First-principles data

hybrid DFT (HSE06) gives the (011) surface of Na2S2O6·2H2O [Pnma] (ending in H over O, from the bulk band edges) an electron affinity (EA) of 0.72 eV.

DFT (r2SCAN) predicts that the L21 AlNbRu2 (100) surface (terminated by a half-occupied layer of Ru over NbAl) has a vacuum work function of 3.60 eV.

r2SCAN+U predicts that the Fe2CaSi4O12 (11-1) surface [No. 5] (terminated by 0.5 Ca (out of CaO) over O, from the bulk band edges) has an electron affinity (EA) of 4.03 eV.

DFT (r2SCAN) gives C and Si on each other's sites in SiC [P3m1] (charge: 0) an E_f (close antisite pair) of 5.92 eV.

DFT (r2SCAN) gives the GaHg2CuS4 (102) surface [No. 82] (terminated by S over CuHg2GaS2) a γ_avg of 0.39 J/m^2 and a tensile surface stress averaged over both faces and all in-plane directions of 0.2 N/m.

DFT (r2SCAN) predicts that Nb in dilute solid solution in ThCr2Si2-type Co2SrSi2 [No. 139] (remark: it replaces Co) has an enthalpy of dissolution per solute atom at saturation of 2.22 eV and a ΔV on adding the solute of 8.4 Å³ per solute atom.

r2SCAN+rVV10 predicts that a self-localized electron in galena (PbS) (remark: no self-trapped carrier was found) has a self-trapping energy E_ST of 0.00 eV.

r2SCAN+U predicts that the VCrO4-III (010) surface (terminated by a half-occupied layer of Cr over 2 O) has an occupied surface-state energy relative to the VBM of 0.59 eV, a depth of empty surface states below the conduction band minimum of 0.32 eV and a direction-averaged surface stress (tensile positive) of -0.6 N/m.

DFT (r2SCAN) predicts that a random mixed crystal of TiZr (50% Zr) [No. 194] has a mixing energy of 53.3 meV/atom, a regular solution parameter Ω of 0.213 eV per shared site, a crystallographic density D_x of 5.66 g cm⁻³ and a relative volume of mixing ΔV_mix/V_Vegard of 0.7 %.

hybrid DFT (HSE06) gives the ordered In0.75Al0.25Sb (101) surface [No. 121] (terminated by Sb over In, from the bulk band edges) a VBM depth below vacuum of 4.69 eV.

r2SCAN+rVV10 with HSE06 band edges predicts that Se on Te's site in Ge3TeSe2 [P3m1] (in the growth that favours it most) (remark: Its formation energy is below zero at every Fermi level, so either the crystal takes up this defect in bulk, or a competing phase that would limit it isn't listed) has an E_form (E_F at midgap) of -0.12 eV.

DFT (r2SCAN) gives a neutral vacancy on the Nb sublattice in half-Heusler CoNbSb (Nb-rich conditions) an unrelaxed defect formation energy of -0.88 eV.

r2SCAN with HSE06 band edges gives a H interstitial defect in Na2Ge3P3 [No. 12] (in the growth limit that most favours this defect) an E_form (E_F at midgap) of 1.18 eV.

r2SCAN with HSE06 band edges gives a Mg substitutional on Ga in GaY3S6 [No. 36] (in the growth limit that most favours this defect) an E_form (E_F at midgap) of 0.32 eV.

r2SCAN with HSE06 band edges gives La vacancy in La3AgSiS7 [P63] (in the growth that favours it most) (remark: further charges may be stable) a defect formation energy ΔH_D,q (q = +3, E_F = E_V) of 1.15 eV, a defect formation energy ΔH_D,q (q = +1, E_F = E_V) of 1.71 eV, a defect formation energy ΔH_D,q (q = -1, E_F = E_V) of 3.58 eV, a defect formation energy ΔH_D,q (q = -2, E_F = E_V) of 4.50 eV and a defect formation energy ΔH_D,q (q = -3, E_F = E_V) of 5.79 eV.

r2SCAN with HSE06 band edges gives a vacancy on the Ca sublattice in GaCa6N5 [No. 193] (remark: further charges may be stable) a number of unpaired electrons in the +4 charge state of 0.00, a number of unpaired electrons in the +3 charge state of 1, a number of unpaired electrons in the +2 charge state of 0.00 and a number of unpaired electrons in the -2 charge state of 0.00.

DFT (r2SCAN) predicts that the (001) surface of V2Ru [I4/mmm] (ending in half a plane of Ru over V) has a vacuum work function of 3.32 eV.

DFT (r2SCAN) predicts that the (100) surface of Ca2MnAlO5 [Ima2] (ending in O over Mn) has a vacuum work function of 5.85 eV.

r2SCAN with HSE06 band edges gives a F substitutional on S in CaS2C2N2 [No. 15] (remark: further charges may be stable) a (+/-) defect level above the top of the valence band of 0.88 eV and a (+/-) defect level below the bottom of the conduction band of 3.72 eV.

r2SCAN+U gives the (11-1) surface of natalyite (VNaSi2O6) (terminated by NaO over Si) a μ_loc (topmost V atoms) of 1.49 Bohr magnetons.

r2SCAN+rVV10 with HSE06 band edges predicts that Zn on Cd's site in CdZnSe2 [P3m1] (in the growth that favours it most) has an E_form (E_F at midgap) of -0.10 eV.

hybrid DFT (HSE06) predicts that the (100) surface of Ge2ON2 [Cmc21] (ending in half a plane of O over Ge, from the bulk band edges) has a VBM depth below vacuum of 10.70 eV.

DFT (r2SCAN) gives the ordered MgSn0.5Ge0.5N2 (110) surface [No. 31] (terminated by GeN over MgN) an outward relaxation of surface Ge atoms relative to the slab center of -0.34 Å and an outward relaxation of surface N atoms relative to the slab center of 0.01 Å.

DFT (r2SCAN) gives the ordered Hf0.375Zr0.625N (01-12) surface [No. 166] (terminated by HfZr3N4 over Hf2Zr2N4) a vacuum work function of 2.04 eV.